Computed values

We ran r2SCAN with HSE06 band edges on GaP (001) contacted by Fe (remark: this method failed a lab check: a barrier's change between two contacts on one III–V crystal; this method failed a lab check: a barrier's change between two nitrides or other such compounds on Si or Ge) and found that its barrier height Φ_Bn is 1.11 eV and its barrier height Φ_Bp is 1.12 eV.
When the TiAlN2 (001) [P4/mmm] [rock salt (100)]/Sr3BiN (110) [Pm-3m] interface is calculated with r2SCAN+rVV10 with HSE06 band edges (remark: this method failed a lab check: a barrier's change between two metals on one substrate), the barrier height Φ_Bn is 0.45 eV.
When an Al (111)/SnO2 (110) stack is calculated with r2SCAN+rVV10 with HSE06 band edges, the barrier height Φ_Bn is -0.42 eV.
When a Fe (110)/AlF3 (10−10) stack is calculated with r2SCAN+rVV10 with HSE06 band edges, the barrier height Φ_Bn is 3.80 eV.
We ran r2SCAN+rVV10 with HSE06 band edges on Fe(110) on MgO(001) (rock salt structure) and found that its barrier height Φ_Bn is 3.23 eV. Experimentally, Fe on MgO has a Schottky barrier for electrons of 3.83 eV (from measured valence offset and MgO gap 7.83 eV, XPS core-level).
We ran r2SCAN+rVV10 with HSE06 band edges on a Bi (0001)/BaO (001) stack and found that its barrier height Φ_Bn is 1.99 eV.
We ran r2SCAN+rVV10 with HSE06 band edges on a Ni (111)/PbF2 (111) stack and found that its barrier height Φ_Bn is 2.31 eV.
We ran r2SCAN with HSE06 band edges on diamond (110) contacted by RhGa (remark: this method failed its lab check) and found that its barrier height Φ_Bn is 4.28 eV and its barrier height Φ_Bp is 1.02 eV.
When Sn(100) on ThO2(111) (fluorite structure) is calculated with r2SCAN+rVV10 with HSE06 band edges, the barrier height Φ_Bn is 2.37 eV.
We ran r2SCAN+rVV10 with HSE06 band edges on a Cr (110)/NaCl (110) stack and found that its barrier height Φ_Bn is 1.79 eV.
When 3C-SiC (110) contacted by Mg2Au is calculated with r2SCAN with HSE06 band edges (remark: this method failed its lab check), the barrier height Φ_Bn is 0.82 eV and the barrier height Φ_Bp is 1.40 eV.
We ran r2SCAN+rVV10 with HSE06 band edges on the Ru2Si (010) [Pnma]/GdAlO3 (001) [Pnma] interface (remark: this method failed a lab check: a barrier's change between two metals on one substrate; 4f levels left out) and found that its barrier height Φ_Bn is 2.99 eV and its barrier height Φ_Bp is 3.84 eV.
When the Ir2P (110) [Fm-3m]/NaInSe2 (10-14) [R-3m] interface is calculated with r2SCAN+rVV10 with HSE06 band edges (remark: this method failed a lab check: a barrier's change between two metals on one substrate), the barrier height Φ_Bn is 0.05 eV and the barrier height Φ_Bp is 1.73 eV.
We ran r2SCAN+rVV10 with HSE06 band edges on the MoTe2 (001) [P21/m]/MoO3 (100) [Pnma] interface (remark: this method failed a lab check: a barrier's change between two metals on one substrate) and found that its barrier height Φ_Bn is 0.30 eV and its barrier height Φ_Bp is 2.91 eV.
We ran r2SCAN with hybrid band edges on amorphous Ta0.8Sc0.2O2.3 on 4H-SiC (remark: a learned potential made the glass; this method failed a lab check: barrier for electrons) and found that its conduction band offset of Ta0.8Sc0.2O2.3 with respect to 4H-SiC is 0.412 eV.
When 4H-SiC (0001) contacted by VNi2 is calculated with r2SCAN with HSE06 band edges (remark: this method failed its lab check), the barrier height Φ_Bn is 1.42 eV and the barrier height Φ_Bp is 1.72 eV.